Computed values

Within r2SCAN+rVV10 with HSE06 band edges, Fm-3m NbC(100) on P21/c Ca3WO6(010), fit 2 (remark: this method failed a lab check: a barrier's change between two metals on one substrate) is found to have an electron barrier of 0.602 eV and a hole barrier of 4.02 eV.
the LaPb3(110)/BaZnF4(010) interface was studied in r2SCAN+rVV10 (remark: this method failed a lab check: work of separation), where its work of separation equals 0.556 J/m².